Computed values

According to r²SCAN molecular dynamics, the recoil ejection of H from the surface of Ge(100)-(2×1) with one OH and one H on each dimer, all OH on the same side of the dimer row (outermost H atom with 1 H-O bond to the surface, 5.664 eV recoil along the outward surface normal, 1.28 nm² cell, 0 K, single trajectory) has a gain in potential energy (at 1.72 fs) of 1.58 eV, a gain in potential energy (at 3.96 fs) of 3.67 eV, a gain in potential energy (at 8.47 fs) of 4.66 eV, a gain in potential energy (at 14.99 fs) of 4.88 eV and a gain in potential energy (at 22.67 fs) of 4.75 eV.
According to r²SCAN+rVV10//rev-vdW-DF2, the elementary step CH2CH(CH2)NC(CH3)NC(CH2)CH2* + * → CH3CNCH(CH2)CH2* + CH2C(CH2)N* on Al-terminated NiAl(100) (remark: not checked against measurements) has a reaction energy (each species adsorbed separately) of -0.77 eV.
At the r²SCAN level, a Ga atom (bonded to 4 O; 3.80 Å from the defect) at interstitial H (charge -1; as H on metal; nearest metals Ga at 1.6 Å, Ga at 2.5 Å, Zn at 2.7 Å, Ga at 2.8 Å and Zn at 3.0 Å) in amorphous GaZnO_x (Ga/Zn = 1/1) (remark: such values missed their lab check; a learned potential made the glass; usually not the lowest form at this charge; includes a lasting rearrangement of the glass) shows a quadrupole coupling C_Q of ⁷¹Ga of 14.9 MHz and a field-gradient asymmetry η of 0.81.
According to harmonic transition-state theory on rev-vdW-DF2, the reaction AlH3(N(CH3)3)* → AlH2(N(CH3)3)* + H* on Rh(111) precovered with 6.0 Cl per nm² (1.01 nm² cell) (remark: this method missed its lab check on clean surfaces' barriers; an adsorbed state may be short-lived; it may split as it lands; the saddle has no imaginary mode on a rigid slab; the saddle is mainly another motion than the bond's breaking; may be too fast, as any rise to the separated fragments isn't counted) has a log10 of the forward rate constant in s⁻¹ (200 °C) of 12.3, a log10 of the forward rate constant in s⁻¹ (300 °C) of 12.3 and a log10 of the forward rate constant in s⁻¹ (400 °C) of 12.3.
At the r²SCAN+rVV10 level, AlMe2(OiPr) adsorbed on a free monolayer of WS2 (0.72 intact molecules per nm²) shows a shortest bond from adsorbate Al to surface S of 2.88 Å.
According to r²SCAN+rVV10, a Cl atom (in AlCl; bonded to Al) of reacted AlCl3 (split into AlCl (on N) and 2 × Cl (on Si)) on clean β-Si3N4(10-10) surface (at a coverage of 0.76/nm²) (remark: other products may be lower) has a bond length Cl-Al of 2.07 Å and a height above the adsorbate-free surface's top heavy atom of 3.1 Å.
According to r²SCAN+rVV10, an orthorhombic (Pca2_1) HfO2(001) ferroelectric capacitor with Mo(110) electrodes at zero bias (8 cation planes thick, bcc Mo strained to fit the film, abrupt single-domain model, polarization counted from cubic fluorite, with 1/2 O added and 1/2 H added for each outermost cation at its top interface, polarized away from the top interface) (remark: not checked against measurements) has an out-of-plane electric field in the film (negative if it opposes the polarization) of 2.3 MV/cm.
According to r²SCAN molecular dynamics, the recoil ejection of HfF from the surface of fluorinated monoclinic HfO2(001), 7.6 nm⁻² bridging F, then 0.9 nm⁻² O swapped for 2 F each (collective outward-normal kick to HfF, 3 Hf-O and 3 Hf-F surface bonds, Hf 1.70 Å below the highest atom, 1.06 nm² cell, 0 K) (remark: not checked against measurements; may be off, as the trajectory didn't conserve energy well; it passes close to another atom; the threshold for a recoil of one of its atoms alone could be quite different) has a threshold recoil energy (at which the Hf leaves as HfF4) of 15.8 eV.
According to r²SCAN + Kubo-Greenwood on PBEsol geometries, randomly placed W atoms on Ti sites in TiN [Fm-3m] (2.9 per 100 lattice sites, or 6% of the Ti sites, atoms at rest, averaged over directions) has a residual resistivity of 12.0 μΩ cm and a residual resistivity per defect concentration of 4.2 μΩ cm per % of sites.
At the PBEsol + harmonic transition-state theory on rescaled r²SCAN geometries and vibrations level, an added fluorine atom in amorphous Ta50C25N25 (averaged over cells, tunneling neglected) (remark: not checked against measurements; a site's energy may be too low, if the glass itself settled; a most stable site has a host atom moved to another place, and a lower one may have been missed; an unconverged hop may be higher; the glass itself settled at a site, which makes this unsure; for H in metallic glasses such barriers are mostly above the measured ones; a learned potential made the glass; may be off by several orders of magnitude) shows a log10 of the diffusivity in m²/s (25 °C) of -54.8, a log10 of the diffusivity in m²/s (100 °C) of -45.2 and a log10 of the diffusivity in m²/s (400 °C) of -28.1.
At the PBEsol ΔSCF on r²SCAN+rVV10 geometries level, a C atom (bonded to 3 H and C; one of 8 alike) of intact adsorbed Hf(NEt2)4 on amorphous Al2O3 with 7.2 OH per nm² (coverage 0.45 per nm²) (remark: its lab check passed, but had no case like this; one small patch, and a learned potential made the glass; the surface is metastable, as it has a lower form; at best metastable, as a reacted form is lower) shows a core-level C 1s binding energy (from the vacuum level of the adsorbate-free surface, calibrated to one measured line) of 289.08 eV.
At the PBEsol ΔSCF on r²SCAN+rVV10 geometries level, a B atom (bonded to 3 Cl, and to O of the surface) of intact adsorbed BCl3 on (111) facet of MgO, hydroxylated to 13.1 bridging OH per nm² (at a coverage of 1.09/nm²) (remark: not checked against measurements; a bond of the surface opens) shows a core-level B 1s binding-energy shift (relative to B bonded to 3 Cl in gaseous BCl3) of -4.55 eV.
At the r²SCAN + Landauer transport level, C at the Σ3 CSL twist boundary on the (110) plane of bcc W (interstitial occupancy, solute areal density of 1.17×10¹⁴ cm⁻²) (remark: this method missed its lab check on pure metals' clean boundaries; the functionals differ widely on the added resistance; may not be converged) shows a specific resistance added to the clean boundary's of -0.15 fΩ m², a specific resistance of 1.36 fΩ m², a mean electron reflection probability of 52.2 % and a Landauer conductance per area of 0.3837 ×10¹⁵ S/m².
At the r²SCAN level, a Zn atom (bonded to 5 O; 2.30 Å from the defect) at interstitial H (charge -1; as a hydroxyl; nearest metals Zn at 2.3 Å, In at 2.6 Å, Ga at 2.8 Å, In at 2.9 Å and Zn at 3.0 Å) in amorphous oxide with a metal composition of In:Ga:Zn = 5:1:3 (remark: such values missed their lab check; a learned potential made the glass; it may ionize in a larger cell; metals trap two of the electrons, and in HSE06 such forms are almost never as stable as charge +1) shows a quadrupole coupling C_Q of ⁶⁷Zn of -11.5 MHz and a field-gradient asymmetry η of 0.17.
According to r²SCAN, beryllium telluride [F-43m] (tensile axis ∥ [110], all other σij = 0) has a distance between the Be-Te neighbours that the load stretches most (at 27.5% tensile strain) of 2.809 Å, a distance between the Be-Te neighbours that the load stretches most (at 30% tensile strain) of 2.848 Å and a distance between the Be-Te neighbours that the load stretches most (at 32.5% tensile strain) of 2.888 Å.
According to transition-state theory with Eckart tunneling on PW6B95-D3(BJ)//ωB97X-D3(BJ), the gas-phase reaction BCl2F + HF → BClF2 + HCl (remark: the same calculation in ωB97M-V missed its lab check on rates) has a log10 of the rate constant in cm³ molecule⁻¹ s⁻¹ (100 °C, high-pressure limit) of -20.5, a log10 of the rate constant in cm³ molecule⁻¹ s⁻¹ (200 °C, high-pressure limit) of -18.9, a log10 of the rate constant in cm³ molecule⁻¹ s⁻¹ (300 °C, high-pressure limit) of -17.8 and a log10 of the rate constant in cm³ molecule⁻¹ s⁻¹ (400 °C, high-pressure limit) of -17.0.